At the r2SCAN+rVV10 level, Pu4C2Br5 (C2/m) shows a volume of 25 Å³ per atom.